DFT results

Q: What does DFT (LDA) give for V<sub>Ge</sub>[0] (site 1 of 2) in Si<sub>4</sub>CGe<sub>3</sub> (P-4m2) (64-atom supercell)?
A: The DOS near E<sub>F</sub> (about ±0.4 eV) is 0.097 states/eV per atom.

Task: estimate the DFT-PBEsol result for H<sub>i</sub>[0] in MnTi<sub>2</sub>O<sub>4</sub> (manganese titanium oxide) (I4<sub>1</sub>/amd) (28-atom supercell).
Answer: DOS near E<sub>F</sub> (about ±0.4 eV) 0.426 states/eV per atom, spin polarization ratio near the Fermi energy -33.29 %, M<sub>tot</sub> per cell 14.53 μ_B and maximum atom-resolved spin moment 3.813 μ_B

Task: estimate the DFT-PBEsol result for Hg substituting for In in MgSc2In (P4/mmm) (1 in 8).
Answer: DOS near E<sub>F</sub> (about ±0.4 eV) 0.890 states/eV per atom

Task: estimate the rev-vdW-DF2 result for P<sub>Ge</sub> (site 14 of 14) in ordered Sn<sub>0.125</sub>Ge<sub>0.875</sub> (Pm) (x_P = 3.57%).
Answer: DOS near E<sub>F</sub> (about ±0.4 eV) 0.159 states/eV per atom

Q: What does DFT (r2SCAN) give for Cd substituting for Ca in CaSc2Pt3 (P4/mmm) (1 in 4)?
A: The DOS near E<sub>F</sub> (about ±0.4 eV) is 0.455 states/eV per atom.

Q: What does r2SCAN+D4 give for Cu<sub>Al</sub>[0] (next to 12 Al) in CuAl<sub>7</sub> intermetallic (P1) (32-atom supercell)?
A: The DOS near E<sub>F</sub> (about ±0.4 eV) is 0.316 states/eV per atom.

Q: What does DFT-PBEsol give for Sc<sub>i</sub>[0] in Sc<sub>6</sub>As<sub>5</sub>Se (C2/m) (36-atom supercell)?
A: The DOS near E<sub>F</sub> (about ±0.4 eV) is 0.366 states/eV per atom.

Q: What does DFT-PBEsol give for Al<sub>W</sub>[0] in W<sub>2</sub>Al<sub>5</sub> intermetallic (P4/mbm) (42-atom supercell)?
A: The DOS near E<sub>F</sub> (about ±0.4 eV) is 0.387 states/eV per atom.

Q: What does hybrid DFT (HSE06) give for V<sub>Ag</sub>[0] in BaAg<sub>2</sub>Sn<sub>3</sub> intermetallic (P6/mmm) (36-atom supercell)?
A: The DOS near E<sub>F</sub> (about ±0.4 eV) is 0.341 states/eV per atom.

Q: What does DFT (r2SCAN) give for Ga<sub>Al</sub>[0] in Zr<sub>2</sub>Pd<sub>2</sub>Cu<sub>2</sub>GaAl (P-4m2) (32-atom supercell)?
A: The DOS near E<sub>F</sub> (about ±0.4 eV) is 0.386 states/eV per atom.

Q: What does DFT (LDA) give for CoPtNi<sub>2</sub>Al<sub>4</sub> intermetallic (P4mm)?
A: The DOS near E<sub>F</sub> (about ±0.4 eV) is 0.468 states/eV per atom, the spin polarization ratio near the Fermi energy is 2.37 % and the maximum atom-resolved spin moment is 0.266 μ_B.

Q: What does vdW-DF2 give for BaPdRhGe<sub>2</sub> (barium palladium rhodium germanide) (I-4m2)?
A: The DOS near E<sub>F</sub> (about ±0.4 eV) is 0.615 states/eV per atom.

Task: estimate the vdW-DF-cx result for Pt<sub>7</sub>Al intermetallic (Fm-3m).
Answer: DOS near E<sub>F</sub> (about ±0.4 eV) 0.990 states/eV per atom

Task: estimate the DFT (r2SCAN) result for a neutral Pd-on-Bi antisite in SrPd4Bi2 (I4/mcm) (28-atom cell).
Answer: DOS near E<sub>F</sub> (about ±0.4 eV) 0.488 states/eV per atom

Q: What does DFT (r2SCAN) give for La<sub>2</sub>Pt<sub>2</sub>Pd<sub>4</sub>B (lanthanum platinum palladium boride) (I4/mmm)?
A: The DOS near E<sub>F</sub> (about ±0.4 eV) is 0.336 states/eV per atom.

Q: What does DFT-PBEsol give for Cu<sub>2</sub>TaNb<sub>3</sub>Sb<sub>6</sub> (copper tantalum niobium antimonide) (Fmm2)?
A: The DOS near E<sub>F</sub> (about ±0.4 eV) is 0.561 states/eV per atom and the mixing energy relative to CuNb<sub>2</sub>Sb<sub>3</sub> and CuTa<sub>2</sub>Sb<sub>3</sub> in the P-4m2 structure is -0.881 meV atom⁻¹.